Calculated properties

## SrRhSi2 (R-3m, No. 166)
r2SCAN results
nearest neighbours (Rh–Si): 2.44 Å
nearest neighbours (Sr–Si): 3.19 Å

## Na2CuSbS3 (P21/c, No. 14)
r2SCAN results
nearest neighbours (Cu–S): 2.26 Å
nearest neighbours (Sb–S): 2.40 Å
nearest neighbours (Na–S): 2.81 Å

## Zn8In (I4/mmm, No. 139)
r2SCAN results
nearest neighbours (Zn–Zn): 2.65 Å
nearest neighbours (Zn–In): 2.88 Å

## Ca2PdZn3Al4 (P-4m2, No. 115)
r2SCAN results
nearest neighbours (Pd–Al): 2.52 Å
nearest neighbours (Zn–Al): 2.52 Å
nearest neighbours (Ca–Zn): 3.19 Å

## SrIrSbO6 (P-31c)
r2SCAN results
nearest neighbours (Ir–O): 1.97 Å
nearest neighbours (Sb–O): 2.00 Å
nearest neighbours (Sr–O): 2.55 Å

## La3Cu2Ag (P4/mmm, No. 123)
r2SCAN results
nearest neighbours (La–Cu): 3.15 Å
nearest neighbours (La–Ag): 3.30 Å

## RbOsOBr4 (C2/m, No. 12)
r2SCAN+rVV10 results
nearest neighbours (Os–O): 1.88 Å
nearest neighbours (Os–Br): 2.48 Å
nearest neighbours (Rb–Br): 3.36 Å

## K2CrPu2Se6 (C2/m, No. 12)
r2SCAN+rVV10 results
nearest neighbours (Cr–Se): 2.60 Å
nearest neighbours (Pu–Se): 2.84 Å
nearest neighbours (K–Se): 3.25 Å

## IrZnIn4 (I4/mcm)
r2SCAN results
nearest neighbours (Ir–Zn): 2.62 Å
nearest neighbours (Ir–In): 2.85 Å

## Ba2Pd4In3Sb (P-4m2, No. 115)
r2SCAN results
nearest neighbours (Pd–In): 2.72 Å
nearest neighbours (Pd–Sb): 2.74 Å
nearest neighbours (Ba–Pd): 3.52 Å

## LiAgHgBr4 (Imma, No. 74)
r2SCAN+rVV10 results
nearest neighbours (Hg–Br): 2.65 Å
nearest neighbours (Li–Br): 2.72 Å
nearest neighbours (Ag–Br): 2.82 Å

## Hf3FeGa3 (C2/m)
r2SCAN results
nearest neighbours (Fe–Ga): 2.37 Å
nearest neighbours (Ga–Ga): 2.47 Å
nearest neighbours (Hf–Ga): 2.74 Å

## Sc4In2CN (P-3m1)
r2SCAN results
nearest neighbours (Sc–N): 2.25 Å
nearest neighbours (Sc–C): 2.27 Å
nearest neighbours (Sc–In): 3.16 Å

## Y3Pd4Si4 (Immm)
r2SCAN results
nearest neighbours (Si–Si): 2.52 Å
nearest neighbours (Pd–Si): 2.53 Å
nearest neighbours (Y–Si): 2.96 Å

## Ti6AuZn5 (Cmmm, No. 65)
r2SCAN results
nearest neighbours (Ti–Zn): 2.78 Å
nearest neighbours (Au–Zn): 2.81 Å

## Rb3Ac2PuSe6 (C2/m)
r2SCAN+rVV10 results
nearest neighbours (Pu–Se): 2.98 Å
nearest neighbours (Ac–Se): 3.11 Å
nearest neighbours (Rb–Se): 3.44 Å

## Cs4Au3 (I-43d, No. 220)
r2SCAN results
nearest neighbours (Cs–Au): 3.62 Å

## Co3Ga2Ge (Cmmm, No. 65)
r2SCAN results
nearest neighbours (Co–Ge): 2.42 Å
nearest neighbours (Co–Ga): 2.48 Å

## Pd4Au4In (I4/mmm)
r2SCAN results
nearest neighbours (Pd–Au): 2.78 Å
nearest neighbours (Pd–In): 2.80 Å

## Ca2FeO4 (Pbam)
r2SCAN+U results
nearest neighbours (Fe–O): 1.82 Å
nearest neighbours (Ca–O): 2.32 Å

## Na3IrO4 (Cmmm, No. 65)
r2SCAN results
nearest neighbours (Ir–O): 1.90 Å
nearest neighbours (Na–O): 2.29 Å

## La7Pt4Au (Cm, No. 8)
r2SCAN results
nearest neighbours (La–Pt): 2.89 Å
nearest neighbours (La–Au): 3.05 Å

## MgPtCu4 (F-43m, No. 216)
r2SCAN results
nearest neighbours (Cu–Cu): 2.40 Å
nearest neighbours (Mg–Cu): 2.82 Å
nearest neighbours (Pt–Cu): 2.82 Å

## SbOF3 (Cmcm, No. 63)
r2SCAN+rVV10 results
nearest neighbours (Sb–F): 1.86 Å
nearest neighbours (Sb–O): 1.87 Å

## RbAc2NpO6(O2) (P2/m, No. 10)
r2SCAN results
nearest neighbours (O–O): 1.50 Å
nearest neighbours (Np–O): 2.04 Å
nearest neighbours (Ac–O): 2.49 Å
nearest neighbours (Rb–O): 2.97 Å

## hydrogen bromide phase III
r2SCAN+rVV10 results
nearest neighbours (H–Br): 1.45 Å

## MgCoCm2O6 (P21/c, No. 14)
r2SCAN+U results
nearest neighbours (Co–O): 1.88 Å
nearest neighbours (Mg–O): 2.04 Å
nearest neighbours (Cm–O): 2.34 Å

## V6FeCo (Pm-3, No. 200)
r2SCAN results
nearest neighbours (V–V): 2.31 Å
nearest neighbours (V–Co): 2.59 Å
nearest neighbours (V–Fe): 2.59 Å

## LaMg2Sn2 (I4/mmm)
r2SCAN results
nearest neighbours (Sn–Sn): 2.86 Å
nearest neighbours (Mg–Sn): 2.89 Å
nearest neighbours (La–Sn): 3.54 Å

## MgIr2Ge (Fm-3m, No. 225)
r2SCAN results
nearest neighbours (Ir–Ge): 2.64 Å
nearest neighbours (Mg–Ir): 2.64 Å

## C6H10CdCl4N2 (P21/c, No. 14)
r2SCAN+rVV10 results
nearest neighbours (N–H): 1.04 Å
nearest neighbours (H–C): 1.08 Å
nearest neighbours (C–C): 1.39 Å
nearest neighbours (H–Cl): 2.14 Å
nearest neighbours (Cd–Cl): 2.55 Å

## Ca2Pd4AlSi3 (P-4m2, No. 115)
r2SCAN results
nearest neighbours (Pd–Si): 2.42 Å
nearest neighbours (Pd–Al): 2.50 Å
nearest neighbours (Ca–Pd): 3.17 Å